We ran rev-vdW-DF2 on Al2W2S5O3 (space group Imm2) (remark: doubtful: it includes the strain energy of another functional's geometry) and found that its energy of formation is -1.37 eV per atom.
When MoTiN (space group P4/nmm) is calculated with MS-B86bl, the energy of formation is -0.99 eV per atom.
We ran optPBE-vdW on AlGa2P3 (space group Cmc21) and found that its energy of formation is -0.52 eV per atom.
We ran mBEEF on SrPt2Zn3 (space group P6/mmm) and found that its energy of formation is -0.65 eV per atom.